DFT results

Formula  Symmetry  Method  Remark  DOS within ~0.2 eV of EF [states/eV per atom]
C2 Hf3  P63/mmc, no. 194  r2SCAN meta-GGA  doubtful  0.212